Computed values

Crystal, Space group, Functional, Compression modulus [GPa]
tetragonal Mg5Zn4, "I4/mmm, No. 139", GGA-PBEsol, 51
cubic SrGeS3, "Pm-3m, No. 221", r²SCAN, 68
ZrCo2Al, Pm-3m, r²SCAN, 151
tetragonal Hg2SSe, "I-42d, No. 122", GGA-PBEsol, 56
tetragonal Pt4Cu2InGa, "I4/mmm, No. 139", GGA-PBEsol, 207
monoclinic La2IrRu2Ni, "C2/m, No. 12", SevenNet-l3i5 (machine-learned potential), 132
triclinic Sc4Ta2BC3, "P1, No. 1", PET-OMat-S (machine-learned potential), 120
orthorhombic GaAl3As3Sb, "Amm2, No. 38", GGA-PBEsol, 65
tetragonal Ac4O4Br3Cl, "I4mm, No. 107", MACE-MPA-0 (machine-learned potential), 60
Ca3Bi3As2PSeS2, P1, GGA-PBEsol, 57
Ga4PAs2Sb, I-4, PET-OMat-S (machine-learned potential), 58
cubic Cs2KIrH6, "Fm-3m, No. 225", GGA-PBEsol, 25
cubic HfRhCoGa, "F-43m, No. 216", GGA-PBEsol, 195
tetragonal VGa3, "I4/mmm, No. 139", PET-OMat-S (machine-learned potential), 113
monoclinic Co5Ni4Cu2Ag, "Cm, No. 8", MACE-MPA-0 (machine-learned potential), 168
orthorhombic AuAg5Zn6, "Cmmm, No. 65", PET-OMat-S (machine-learned potential), 88
monoclinic Zr2PtGe2, "C2/m, No. 12", SevenNet-0 (machine-learned potential), 136
SrPbSe2, R-3m, SevenNet-0 (machine-learned potential), 41
triclinic K2Sn4SeS7, "P1, No. 1", PET-MAD-S 1.6 (machine-learned potential), 18
monoclinic TiNb5Ni9, "Cm, No. 8", PET-OMat-S (machine-learned potential), 183
monoclinic V3PtN, "C2/m, No. 12", GGA-PBEsol, 258
Pb4STeSe2, P21/m, GFN1-xTB (tight binding), 98
tetragonal NbCo4Al5, "P4/mmm, No. 123", GGA-PBEsol, 182
tetragonal Y4Ga2O, "I4/mmm, No. 139", MACE-MPA-0 (machine-learned potential), 71